wurtzite AlN, Mg_{Al}-Zn_{Al}, charge +1, spin 3/2, about C1 symmetry, nucleus: Al with 4 N at 1.87 to 1.91 Å, 1.91 Å from the atom with the most spin; DFT-HSE06 (remark: the ground state is unsure); quadrupole coupling constant CQ(²⁷Al) 5.43 MHz; quadrupolar asymmetry parameter ηQ 0.29; N↑ − N↓ in the atom's Voronoi cell -0.003 electrons; local s-channel spin population (PAW-sphere projection) -0.003 electrons; atomic p spin population ρp (PAW sphere) -0.004 electrons; d contribution to the site's PAW-sphere spin magnetisation 0.004 electrons
θ-Al2O3 [#12], Mg_{Al}-Si_{Al}, charge -1, spin 1/2, on the Al site with 4 O at a mean 1.77 Å and the Al site with 6 O at a mean 1.93 Å, about C1 symmetry, nucleus: Al with 4 O at 1.77 to 1.82 Å, 2.56 Å from the atom with the most spin; DFT-HSE06 (remark: this charge is never the stable one); quadrupole coupling constant CQ(²⁷Al) 5.40 MHz; quadrupolar asymmetry parameter ηQ 0.63; N↑ − N↓ in the atom's Voronoi cell 0.160 electrons; local s-channel spin population (PAW-sphere projection) 0.014 electrons; atomic p spin population ρp (PAW sphere) 0.028 electrons; d contribution to the site's PAW-sphere spin magnetisation 0.017 electrons